| compound | space group | system | functional | remark | average vF [10⁵ m/s] |
|---|---|---|---|---|---|
| In₃Sn | Cmmm, orthorhombic | (010)-plane biaxial strain: +1.5% | revPBE | doubtful | 9.535 |
| AuAlOSe | Pmm2, orthorhombic | - | LDA | - | 5.568 |